Calculated properties

bare β-Si3N4(0001), surface N atom (bonded to H and 2 Si; 0.3 Å below the adsorbate-free surface's top heavy atom) beside reacted CH4 (split into CH3 (on Si) and H (on N)), coverage 0.67 per nm² by r²SCAN on r²SCAN+rVV10 geometries (remark: the surface is metastable, as it has a lower form; other products may be lower) → atoms-in-molecules (AIM) charge on N in the ground state -1.95 e, N Bader charge (core-hole state, incl. hole charge) -1.56 e